formula	system	method	remark	initial-state O 1s binding-energy shift (relative to its element's mean in the defect-free film) [eV]	initial-state O 1s binding-energy shift (relative to the same atom without the defect) [eV]
InGaZnO4 in the amorphous state	O atom (bonded to 2 In and 1 Zn; to 2 In and 2 Zn without the defect; 3.44 Å from the defect) at interstitial H (charge -1; as H on metal; nearest metals Ga at 1.6 Å, Zn at 1.8 Å, Zn at 2.9 Å, Zn at 3.2 Å and Zn at 3.3 Å)	DFT (r2SCAN)	not checked against measurements; a learned potential made the glass; the structure isn't a minimum in HSE06; usually not the lowest form at this charge; without the cell's charged background, about 0.2 eV higher per unit of positive charge; with the core hole its sign may differ	-0.78	-0.27